Compound; Space group; Case; Method; Remark; Result
Si3As4; #215; (100) surface plane; r2SCAN+rVV10; -; ionization potential 5.2 eV
Y2Si4CN6; #14; -; r2SCAN+U ΔSCF, scaled to measurement; -; estimated energy of Ce³⁺'s lowest 4f-5d absorption 2.55 eV
Zn7BeIn8Al8O32; #42; -; r2SCANh; -; computed band gap 3.3 eV
Tb2(CN2)3; #167; -; HSE06 hybrid DFT; 4f levels left out; computed least direct gap 5.26 eV
SrCaLaBiO6; #7; -; r2SCAN meta-GGA; -; computed least direct gap 3.15 eV
Mg4PdGa intermetallic; #97; -; r2SCAN meta-GGA; -; formation energy -0.4 eV/atom
Ta6CN2; #162; -; r2SCAN meta-GGA; -; magnetic moment 0.0 μB/atom
BiGeTe3; #162; -; r2SCAN meta-GGA; -; bulk modulus 16 GPa
TiTaSi; Fddd; interstitial Cl; r2SCAN meta-GGA; -; "binding energy of one added Cl atom -3.17 eV; volume that one added Cl atom takes up 17.5 Å³; change of the cell's net moment with one Cl atom added 0.77 μB"
Sn7GeO16; #71; -; HSE06 hybrid DFT; -; computed band gap 2.8 eV
Tb2TeS2; #71; -; r2SCAN+rVV10; 4f moments left out; magnetic moment 0.0 μB/atom
bismuth iron oxide Bi5Fe2O12; #12; -; r2SCAN+U; the magnetic order is undecided; magnetic moment 0.5 μB/atom
palladium silicide PdSi64; #215; oxygen at an interstitial site; the study of a defect (r2SCAN, against HSE06's band edges); -; "defect's formation energy in mid-gap, under the growth that favours it 1.93 eV; interstitial's formation energy in mid-gap, from its element -2.60 eV"
Fe3(PO4)2(OH)3; #60; -; r2SCAN+U; -; magnetic moment 0.0 μB/atom
rubidium zinc tin selenide Rb2ZnSnSe4; #121; -; r2SCAN meta-GGA; -; bulk modulus 23 GPa
SrZn(SO3)2; P21/c; -; r2SCAN meta-GGA; -; bulk modulus 25 GPa